zirconium orthosilicate in I4₁/amd, H substituting for O
functional: r²SCAN with HSE06 band edges
remark: the carriers may be the host's own; the host's gap may be too narrow; the carriers probably lie mostly on the host's atoms; this method missed its lab check
charge-state transition level (+/-) referenced to the VBM: 5.36 eV
charge-state transition level (+/-) under the CBM: 1.09 eV

chlorine ad-atom on a free-standing GaS sheet one layer thick
functional: r²SCAN+rVV10+SOC
remark: such values missed their lab check
charge-state transition level (+/0) referenced to the VBM: 1.15 eV
donor ionization energy (+/0): 1.66 eV
CTL (+1/0) w.r.t. vacuum: -5.34 eV
acceptor ionization energy (0/-): 1.67 eV
charge-state transition level (0/-) under the CBM: 1.14 eV
CTL (0/-1) w.r.t. vacuum: -4.83 eV

zinc-blende GaAs in F-43m, vanadium (V, which isn't a vacancy) on Ga's site, net spin 2 μB at charge 0 and 3 μB at charge -1
functional: HSE06
acceptor ionization energy (0/-): 1.18 eV
charge-state transition level (0/-) under the CBM: 0.18 eV

Al_ad on free-standing monolayer PdSe₂ (pentagonal)
functional: dielectric-dependent range-separated hybrid r²SCAN
remark: such values missed their lab check
charge-state transition level (+/0) referenced to the VBM: 1.11 eV
donor ionization energy (+/0): 1.69 eV
CTL (+1/0) w.r.t. vacuum: -5.18 eV
acceptor ionization energy (0/-): 1.67 eV
charge-state transition level (0/-) under the CBM: 1.13 eV
CTL (0/-1) w.r.t. vacuum: -4.63 eV

ordered Hf₀.₅Zr₀.₅O₂ in P1̄, B substituting for O, ordered alloy, host site 2i (neighbors: 1 × Hf, 2 × Zr, 1 × O, ⟨d⟩ = 2.20 Å)
functional: DD-RSH-CAM
remark: an unsure finite-size correction
charge-state transition level (5+/3+) referenced to the VBM: 3.99 eV
charge-state transition level (5+/3+) under the CBM: 2.53 eV

magnesia, Mg vacancy paired with B substituting for Mg, minimum-energy configuration at every charge state
functional: HSEsol
remark: not checked against measurements
acceptor ionization energy (0/-): 0.59 eV
pressure coefficient of ε(0/-1) − E_V: 4 meV/GPa
pressure dependence of the (0/-1) level depth below E_C, d(E_C − E_T)/dP: 59 meV/GPa

sinoite (disilicon dinitride oxide), La substituting for Si
functional: DD-RSH-CAM
remark: the carriers may be the host's own; less sure for a partly filled d or f shell; the host's gap may be too wide; this method missed its lab check
acceptor ionization energy (0/-): 3.04 eV
charge-state transition level (0/-) under the CBM: 5.07 eV

Al₇BN₈ in Cm, Ta substituting for B, alloy with an ordered atomic arrangement
functional: r²SCAN with HSE06 band edges
remark: spin-orbit coupling matters here, and is left out; less sure for a partly filled d or f shell; the host's gap may be too narrow
charge-state transition level (2+/+) referenced to the VBM: 3.13 eV
charge-state transition level (2+/+) under the CBM: 1.96 eV
charge-state transition level (+/0) referenced to the VBM: 3.73 eV
donor ionization energy (+/0): 1.35 eV

potassium ad-atom on a free-standing InSe sheet one layer thick
functional: r²SCAN+rVV10+SOC
remark: a shallow level, mostly set by the cell's size; depends on the cell's size; such values missed their lab check
charge-state transition level (+/0) referenced to the VBM: 1.71 eV
donor ionization energy (+/0): 0.34 eV
CTL (+1/0) w.r.t. vacuum: -4.53 eV

tungstic oxide in P2₁/c, F in an interstitial position
functional: r²SCAN with HSE06 band edges
remark: a lower state may be missing; the guest may have taken a host atom's site; a charge may not be stable; the host's gap is unsure; the carriers probably lie mostly on the host's atoms
charge-state transition level (3+/2+) referenced to the VBM: 1.54 eV
charge-state transition level (3+/2+) under the CBM: 1.56 eV

2% biaxially compressed free-standing ML 2H-WS₂ containing one Nb_W defect
functional: HSE06
remark: depends on the cell's size; such values missed their lab check
acceptor ionization energy (0/-): 0.57 eV
charge-state transition level (0/-) under the CBM: 1.98 eV
CTL (0/-1) w.r.t. vacuum: -5.46 eV

vacancy of Sn beside a vacancy of S in free-standing monolayer 1T-SnS2
functional: rev-vdW-DF2
remark: an unsure charge correction; such values missed their lab check
charge-state transition level (0/2-) referenced to the VBM: 1.89 eV
charge-state transition level (0/2-) under the CBM: -0.41 eV
CTL (0/-2) w.r.t. vacuum: -5.05 eV

germanium, substitutional Mn impurity, total spin moment of 4 μB in the -1 charge state and 5 μB in the -2 charge state
functional: r2SCAN
remark: this method missed its lab check
charge-state transition level (-/2-) referenced to the VBM: 0.37 eV
charge-state transition level (-/2-) under the CBM: 0.08 eV
experimental value: Ge (Fd-3m): defect level above the valence band 0.16 eV (for Mn, double acceptor, first ionization), defect level below the conduction band 0.37 eV (for Mn, second level of double acceptor)

4H-carborundum in P6₃mc, B in an interstitial position, M_tot = 0 μ_B at q = +1, M_tot = 1 μ_B at q = 0, metastable state at q = +1
functional: DD-r²SCAN
remark: one charge is never the lowest (negative U)
charge-state transition level (+/0) referenced to the VBM: 2.13 eV
donor ionization energy (+/0): 1.37 eV

extra N atom at an interstitial site inside free-standing monolayer WSi₂N₄
functional: r²SCAN+rVV10
remark: the same atoms are lower as another defect; such values missed their lab check
charge-state transition level (+/0) referenced to the VBM: -0.13 eV
donor ionization energy (+/0): 2.37 eV
CTL (+1/0) w.r.t. vacuum: -5.35 eV
acceptor ionization energy (0/-): 0.83 eV
charge-state transition level (0/-) under the CBM: 1.41 eV
CTL (0/-1) w.r.t. vacuum: -4.38 eV

trigonal yttrium oxide fluoride, Ru substituting for Y
functional: DD-RSH-CAM
remark: less sure for a partly filled d or f shell; the host's gap may be too wide
charge-state transition level (3+/2+) referenced to the VBM: 1.97 eV
charge-state transition level (3+/2+) under the CBM: 6.55 eV
charge-state transition level (2+/+) referenced to the VBM: 2.95 eV
charge-state transition level (2+/+) under the CBM: 5.58 eV
charge-state transition level (+/0) referenced to the VBM: 3.57 eV
donor ionization energy (+/0): 4.96 eV

an extra Rh atom in amorphous SiO2, mean over cells' lowest sites
functional: HSE06 on r²SCAN geometries
remark: not checked against measurements; a learned potential made the glass; inside a band
charge-state transition level (3+/2+) referenced to the VBM: -0.51 eV

an extra Al atom in porous organosilicate glass (SiCOH) with two methyl groups to three Si, mean over cells' lowest sites
functional: DD-PBE0 on r²SCAN geometries
remark: not checked against measurements; the glass is a bond-switching model
charge-state transition level (2+/+) referenced to the VBM: 3.02 eV
charge-state transition level (+/0) referenced to the VBM: 7.51 eV

sapphire (aluminium oxide), P substituting for Al, minimum-energy configuration at every charge state
functional: DD-r²SCAN
remark: not checked against measurements
acceptor ionization energy (0/-): 7.30 eV
pressure coefficient of ε(0/-1) − E_V: 18 meV/GPa
pressure dependence of the (0/-1) level depth below E_C, d(E_C − E_T)/dP: 32 meV/GPa

galena (lead sulphide), Sn substituting for Pb
functional: DD-RSH-CAM
remark: a charge may not be stable; spin-orbit coupling matters here, and is left out; this method missed its lab check
charge-state transition level (2+/0) referenced to the VBM: 0.01 eV
charge-state transition level (2+/0) under the CBM: 0.58 eV

hafnium dioxide in Pca2₁, Si in an interstitial position
functional: HSE06
remark: a lower state may be missing; the host's gap may be too narrow; the guest may have taken a host atom's site; this method missed its lab check
charge-state transition level (2-/4-) referenced to the VBM: 5.17 eV
charge-state transition level (2-/4-) under the CBM: 0.90 eV

low-density a-SiO₂ with one extra In atom, cell average, taking the minimum-energy configuration from each cell
functional: r2SCAN
remark: not checked against measurements; the glass is a bond-switching model; inside a band
charge-state transition level (2+/+) referenced to the VBM: -0.35 eV

wurtzite GaN in P63mc, N on Ga's site, in its lowest form at each charge
functional: r2SCAN
remark: not checked against measurements
charge-state transition level (+/0) referenced to the VBM: 1.35 eV
pressure coefficient of ε(+1/0) − E_V: 10 meV/GPa
pressure dependence of the (+1/0) level depth below E_C, d(E_C − E_T)/dP: 26 meV/GPa

Mo-substitutional Ru in freestanding ML 2H-MoTe₂
functional: r²SCAN+rVV10+SOC
remark: such values missed their lab check
acceptor ionization energy (0/-): 0.97 eV
charge-state transition level (0/-) under the CBM: 0.07 eV
CTL (0/-1) w.r.t. vacuum: -3.98 eV